DFT results

formula; symmetry; theory; ⟨d⟩ from the V site to its 7 NNs [Å]
AlVHf₃Si₃; #6; DFT (PBEsol); 2.651
VHfO₄; #7; DFT (PBEsol); 2.103
LuVO4; P21; DFT (PBE); 2.082
ordered Hf₀.₅Ti₀.₅VSi₂; #6; DFT (PBEsol); 2.518